[transition-state theory on ωB97M-V//r²SCAN+rVV10] amorphous SiO₂ film surface with an areal OH density of 4.1/nm², HfCl4 adsorbed on a full inhibitor layer of 2,2,6,6-tetramethyl-3,5-heptanedione (enol) (bound by Hthd + OH* → C11H19O2* + H2O; 1.4 per nm²), less one molecule per cell,, in-plane cell area 1.45 nm² (remark: not checked against measurements; one patch of a glass that a learned potential made; the slab has a lower form; with estimated vibrations): Arrhenius activation energy of molecular desorption at 250 °C = 1.58 eV, common logarithm of k_des in s⁻¹ for the molecularly adsorbed species leaving intact at 150 °C = -1.1, common logarithm of k_des in s⁻¹ for the molecularly adsorbed species leaving intact at 250 °C = 2.5, common logarithm of k_des in s⁻¹ for the molecularly adsorbed species leaving intact at 350 °C = 4.9
[transition-state theory on ωB97M-V//r²SCAN+rVV10] a-Si₃N₄ slab terminated by NH₂ (4.3 nm⁻²) and NH (4.3 nm⁻²), MoO2Cl2 adsorbed on a full inhibitor layer of butanoic acid (bound by nPrCOOH + NH2* → C4H7O2* + NH3; 4.3 per nm²), less one molecule per cell,, in-plane cell area 1.16 nm² (remark: not checked against measurements; one patch of a glass that a learned potential made; the slab has a lower form; with estimated vibrations): Arrhenius activation energy of molecular desorption at 400 °C = 0.89 eV, common logarithm of k_des in s⁻¹ for the molecularly adsorbed species leaving intact at 250 °C = 9.2, common logarithm of k_des in s⁻¹ for the molecularly adsorbed species leaving intact at 400 °C = 11.2, common logarithm of k_des in s⁻¹ for the molecularly adsorbed species leaving intact at 550 °C = 12.4
[transition-state theory on optB88-vdW//r²SCAN+rVV10] W(110) (clean surface), MoCl5 adsorbed on a full inhibitor layer of 1,2-ethanedithiol (bound by ethanedithiol → C2H4* + 2 S* + H2; 2.0 per nm²), in-plane cell area 1.48 nm² (remark: not checked against measurements; with estimated vibrations): Arrhenius activation energy of molecular desorption at 400 °C = 1.23 eV, common logarithm of k_des in s⁻¹ for the molecularly adsorbed species leaving intact at 250 °C = 6.8, common logarithm of k_des in s⁻¹ for the molecularly adsorbed species leaving intact at 400 °C = 9.5, common logarithm of k_des in s⁻¹ for the molecularly adsorbed species leaving intact at 550 °C = 11.1
[transition-state theory on HSE06-D3(BJ)//r²SCAN+rVV10] Cu₂O(100) with bridging OH at an areal density of 5.6/nm², standing in for copper's native oxide, tricarbonyl(trimethylenemethane)ruthenium adsorbed on a full inhibitor layer of bis(dimethylamino)dimethylsilane (bound by SiMe2(NMe2)2 + H* → SiC4H12N* + C2H7N; 1.4 per nm²), in-plane cell area 1.43 nm² (remark: not checked against measurements; with estimated vibrations): Arrhenius activation energy of molecular desorption at 250 °C = 0.59 eV, common logarithm of k_des in s⁻¹ for the molecularly adsorbed species leaving intact at 150 °C = 10.5, common logarithm of k_des in s⁻¹ for the molecularly adsorbed species leaving intact at 250 °C = 11.8, common logarithm of k_des in s⁻¹ for the molecularly adsorbed species leaving intact at 350 °C = 12.7
[transition-state theory on optB88-vdW//r²SCAN+rVV10] Ru(0001) (clean surface), (ethylcyclopentadienyl)(pyrrolyl)ruthenium adsorbed, in-plane cell area 1.01 nm² (remark: not checked against measurements; crowded by its periodic images; the adsorbed molecule has a nearly broken bond): Arrhenius activation energy of molecular desorption at 250 °C = 3.86 eV, common logarithm of k_des in s⁻¹ for the molecularly adsorbed species leaving intact at 150 °C = -27.4, common logarithm of k_des in s⁻¹ for the molecularly adsorbed species leaving intact at 250 °C = -18.6, common logarithm of k_des in s⁻¹ for the molecularly adsorbed species leaving intact at 350 °C = -12.6, common logarithm of k_des in s⁻¹ for the molecularly adsorbed species leaving intact at 450 °C = -8.3
[transition-state theory on optB88-vdW//r²SCAN+rVV10] OH/H-terminated Si(100)-(2×1) (one of each per dimer, all OH on the same side of the dimer row), MoO2Cl2 adsorbed on a full inhibitor layer of (dimethylamino)trimethylsilane (bound by SiMe3(NMe2) + H* → SiC3H9* + C2H7N; 3.4 per nm²), less one molecule per cell,, in-plane cell area 1.18 nm² (remark: not checked against measurements; with estimated vibrations): Arrhenius activation energy of molecular desorption at 400 °C = 0.88 eV, common logarithm of k_des in s⁻¹ for the molecularly adsorbed species leaving intact at 250 °C = 9.6, common logarithm of k_des in s⁻¹ for the molecularly adsorbed species leaving intact at 400 °C = 11.5, common logarithm of k_des in s⁻¹ for the molecularly adsorbed species leaving intact at 550 °C = 12.7
[transition-state theory on rev-vdW-DF2//r²SCAN+rVV10] amorphous Al₂O₃ film surface with an areal OH density of 7.2/nm², bis(tert-butylimido)bis(dimethylamido)molybdenum adsorbed on a full inhibitor layer of ethanol (bound by EtOH + OH* → C2H5O* + H2O; 5.4 per nm²), less one molecule per cell,, in-plane cell area 1.11 nm² (remark: not checked against measurements; crowded by its periodic images; one patch of a glass that a learned potential made; the slab has a lower form; with estimated vibrations): Arrhenius activation energy of molecular desorption at 250 °C = 0.78 eV, common logarithm of k_des in s⁻¹ for the molecularly adsorbed species leaving intact at 150 °C = 10.4, common logarithm of k_des in s⁻¹ for the molecularly adsorbed species leaving intact at 250 °C = 12.2
[transition-state theory on r²SCAN+rVV10] bare Mo(110), bis(2,4-dimethylpentadienyl)ruthenium adsorbed, 1.12 nm² cell (remark: the adsorbed molecule has a nearly broken bond): Arrhenius activation energy of molecular desorption at 250 °C = 5.04 eV, log10(A_des / s⁻¹) for molecular desorption at 250 °C = 20.4, common logarithm of k_des in s⁻¹ for the molecularly adsorbed species leaving intact at 150 °C = -39.6, common logarithm of k_des in s⁻¹ for the molecularly adsorbed species leaving intact at 250 °C = -28.1, common logarithm of k_des in s⁻¹ for the molecularly adsorbed species leaving intact at 350 °C = -20.3, common logarithm of k_des in s⁻¹ for the molecularly adsorbed species leaving intact at 450 °C = -14.7
[transition-state theory on HSE06-D3(BJ)//r²SCAN+rVV10] amorphous TiO₂ film surface with an areal OH density of 4.1/nm², HfI4 adsorbed, in-plane cell area 1.46 nm² (remark: not checked against measurements; one patch of a glass that a learned potential made): Arrhenius activation energy of molecular desorption at 250 °C = 2.65 eV, common logarithm of k_des in s⁻¹ for the molecularly adsorbed species leaving intact at 150 °C = -13.0, common logarithm of k_des in s⁻¹ for the molecularly adsorbed species leaving intact at 250 °C = -6.9, common logarithm of k_des in s⁻¹ for the molecularly adsorbed species leaving intact at 350 °C = -2.8, common logarithm of k_des in s⁻¹ for the molecularly adsorbed species leaving intact at 450 °C = 0.1
[transition-state theory on ωB97M-V//r²SCAN+rVV10] amorphous HfO₂ film surface with an areal OH density of 6.7/nm², dimethylbis(methylcyclopentadienyl)hafnium adsorbed on a full inhibitor layer of aniline (bound by aniline + OH* → C6H6N* + H2O; 4.2 per nm²), in-plane cell area 1.19 nm² (remark: not checked against measurements; crowded by its periodic images; one patch of a glass that a learned potential made; with estimated vibrations): Arrhenius activation energy of molecular desorption at 250 °C = 0.75 eV, common logarithm of k_des in s⁻¹ for the molecularly adsorbed species leaving intact at 150 °C = 9.4, common logarithm of k_des in s⁻¹ for the molecularly adsorbed species leaving intact at 250 °C = 11.1, common logarithm of k_des in s⁻¹ for the molecularly adsorbed species leaving intact at 350 °C = 12.3